Simulation summary

Formula; Space group; Functional; Result
CGeSi4; #44; DFT-PBEsol; K_0 110 GPa
Al2Ti; #180; DFT-PBEsol; DOS within ~0.2 eV of E_F 1.254 states/eV per atom